1. H_i near the o-Hf0.5Zr0.5O2(100)/a-SiO2 interface, depth of 2.8 Å in amorphous SiO2 from interface 2, 1 O neighbor(s) in charge state +1, 1 Si and 1 Zr neighbor(s) in charge state -1: HISS (remark: one site in one model; shallow levels aren't counted; its depth differs with its charge) stable charge q for EF at the VBM of orthorhombic Hf0.5Zr0.5O2 1 e, equilibrium defect charge state for EF at the orthorhombic Hf0.5Zr0.5O2 CBM -1 e